compound  system  functional  remark  result
cubic BN (F-43m) doped with Be on 1.56% of the B sites (1.3×10²¹ cm⁻³)  regularly spaced neutral dopants, constrained to the pristine r2SCAN cell, no SO coupling  r²SCAN  the same calculation in HSE06 missed its lab check  calculated change in the gap between the host-like VBM and CBM on doping -0.039 eV
Be-doped BAs (F-43m, 6.25% of B sites substituted, 2.3×10²¹ cm⁻³)  regularly spaced neutral dopants, constrained to the pristine r2SCAN cell, no SO coupling  LAK on r2SCAN geometries  the same calculation in HSE06 missed its lab check  calculated change in the gap between the host-like VBM and CBM on doping -0.078 eV
InSb (F-43m) with Zn on 3.12% of the In sites (4.5×10²⁰ cm⁻³)  periodic array of neutral dopants, at the undoped r2SCAN+rVV10 lattice, no spin-orbit coupling  LAK on r2SCAN geometries  the same calculation in HSE06 missed its lab check  calculated change in the gap between the host-like VBM and CBM on doping -0.007 eV
GaAs (F-43m) with Y replacing 1.56% of the Ga atoms (3.4×10²⁰ cm⁻³)  regularly spaced neutral dopants, constrained to the pristine r2SCAN cell, no SO coupling  r²SCAN  the same calculation in HSE06 missed its lab check  calculated change in the gap between the host-like VBM and CBM on doping 0.046 eV
2H-WS2 (P63/mmc) with 6.25% of the S atoms replaced by Cl (2.3×10²¹ cm⁻³)  bulk layered material, dopants in the neutral charge state, periodically repeated, pristine-host r2SCAN+rVV10 cell, 3m point symmetry at the dopant site, without SOC  r2SCAN on r2SCAN+rVV10 geometries  the same calculation in HSE06 missed its lab check; another form is close in energy, and other methods may prefer it  calculated change in the gap between the host-like VBM and CBM on doping -0.147 eV
In2O3 (Ia-3) with Ta on 1.56% of the In sites (4.8×10²⁰ cm⁻³)  periodic array of neutral dopants, site beside 6 O, at the undoped r2SCAN lattice, site symmetry 2, no spin-orbit coupling  LAK on r2SCAN geometries  the same calculation in HSE06 missed its lab check; another form is close in energy, and other methods may prefer it  calculated change in the gap between the host-like VBM and CBM on doping 0.026 eV
BAs (F-43m) with Sn on 1.56% of the B sites (5.7×10²⁰ cm⁻³)  periodic array of neutral dopants, at the undoped r2SCAN lattice, no spin-orbit coupling  LAK on r2SCAN geometries  the same calculation in HSE06 missed its lab check  calculated change in the gap between the host-like VBM and CBM on doping -0.066 eV
hexagonal ZnO (P63mc) in which Ce substitutes for 2.08% of the Zn (dopant concentration 8.8×10²⁰ cm⁻³)  neutral dopant superlattice, lattice fixed at the undoped r2SCAN value, Cs site, without SOC  r²SCAN  the same calculation in HSE06 missed its lab check; another form is close in energy, and other methods may prefer it; the relaxation didn't fully converge  calculated change in the gap between the host-like VBM and CBM on doping 0.043 eV
InAlP2(P-4m2):Ge_P 1.56%, 3.4×10²⁰ cm⁻³  ordered alloy phase, periodic dopants in the neutral charge state, undoped r2SCAN lattice vectors, spin-orbit effects omitted  LAK on r2SCAN geometries  not checked against measurements; other states lie between the host-like edges  calculated change in the gap between the host-like VBM and CBM on doping -0.042 eV
InSb (F-43m) with Si replacing 3.12% of the In atoms (4.5×10²⁰ cm⁻³)  neutral dopant repeated periodically, cell clamped at the dopant-free r2SCAN+rVV10 lattice, SO coupling ignored  HSE06 on r2SCAN geometries  this method missed its lab check  calculated change in the gap between the host-like VBM and CBM on doping -0.132 eV
MgZnO2 (Pmc21) with Ga on 6.25% of the Mg sites (1.3×10²¹ cm⁻³)  ordered alloy, periodic array of neutral dopants, at the undoped r2SCAN lattice, no spin-orbit coupling  LAK on r2SCAN geometries  the same calculation in HSE06 missed its lab check  calculated change in the gap between the host-like VBM and CBM on doping -0.117 eV
S-doped GaP (F-43m, 6.25% of P sites substituted, 1.5×10²¹ cm⁻³)  regularly spaced neutral dopants, constrained to the pristine r2SCAN cell, no SO coupling  r²SCAN  the same calculation in HSE06 missed its lab check  calculated change in the gap between the host-like VBM and CBM on doping 0.028 eV
Te-doped BP (F-43m, 3.12% of P sites substituted, 1.3×10²¹ cm⁻³)  regularly spaced neutral dopants, constrained to the pristine r2SCAN cell, no SO coupling  TASK on r2SCAN geometries  the same calculation in HSE06 missed its lab check  calculated change in the gap between the host-like VBM and CBM on doping -0.057 eV
MgZnO2 (Pmc21) with Ga replacing 12.5% of the Zn atoms, i.e. 2.6×10²¹ Ga atoms per cm³  ordered alloy phase, periodic dopants in the neutral charge state, undoped r2SCAN lattice vectors, spin-orbit effects omitted  HSE06 on r2SCAN geometries  this method missed its lab check  calculated change in the gap between the host-like VBM and CBM on doping -0.334 eV
Si3Ge (P-4m2) with O on 6.25% of the Ge sites (7.5×10²⁰ cm⁻³)  ordered alloy, periodic array of neutral dopants, at the undoped r2SCAN lattice, site symmetry mm2, no spin-orbit coupling  HSE06 on r2SCAN geometries  not checked against measurements; other states lie between the host-like edges  calculated change in the gap between the host-like VBM and CBM on doping 0.391 eV; calculated minimum filled-to-empty band gap E_gap of the doped material across the Brillouin-zone sampling points 0.615 eV
BP (F-43m) with Ge replacing 1.56% of the B atoms (6.7×10²⁰ cm⁻³)  regularly spaced neutral dopants, constrained to the pristine r2SCAN cell, no SO coupling  HSE06 on r2SCAN geometries  this method missed its lab check  calculated change in the gap between the host-like VBM and CBM on doping -0.072 eV